Calculated properties

Po2Bi2S (space group R-3m) / PET-MAD-S 1.6+D3(BJ) (machine-learned potential) / lowest optical phonon at the zone centre (negative if imaginary) 32.00 cm⁻¹
CuS2C2O6F6 (space group P-1) / r²SCAN+D4 (remark: doubtful) / mean electron mass 5.51 electron masses
Ti3MoC3N (space group Cm) / PBEsol+DMFT / largest lasting moment of a d shell in the paramagnet 0.090 μB / largest instantaneous moment of a d shell 1.726 μB / mass enhancement of the quasiparticles 1.102
PdBiSe (space group P213), (001) surface, 9.6 Å film / DFT-r2SCAN / density of states within about 0.2 eV of the Fermi level 0.466 states/eV per atom
Cu3AsS4 (space group Pmn21), W replacing As, 1-in-4 replacement / DFT-PBEsol / substitution energy -0.7 eV
RbIn4I5, (100) film, about 11 Å thick ({310} on the underlying cubic axes), with Tl for the outermost In / mTASK (remark: doubtful: the run may have ended in a false, metastable or unconverged electronic or spin state) / electron affinity 0.9 eV
W5MoAlNi (space group Pmm2) / DFT-r2SCAN / bulk modulus 277 GPa
K2P3 (space group Fddd), Ba replacing K (8-fold site), 1-in-16 replacement / DFT-r2SCAN / calculated widest gap near the Fermi level 1.032 eV / calculated gap between filled and empty levels 0.000 eV
Cs2Cu2SSe (space group Amm2), (010)-oriented surface, 8.0 Å slab / DFT-r2SCAN / surface energy 0.3 J/m²
MoSiC2 (space group R3m), neutral C vacancy (next to 3 Mo and 1 Si), 32-atom cell, from the pure elements / PET-MAD-S 1.6 (machine-learned potential) / defect formation energy 0.8 eV
Zr3Co8Ni (space group Cm), neutral Co vacancy (site 3 of 4), 36-atom cell, from the pure elements / BEEF-vdW (remark: doubtful: it includes the strain energy of another functional's geometry) / defect formation energy 1.8 eV
YScCS (space group R3m), Pb replacing Y, 1-in-13 replacement / PET-MAD-S 1.6 (machine-learned potential) / substitution energy 3.9 eV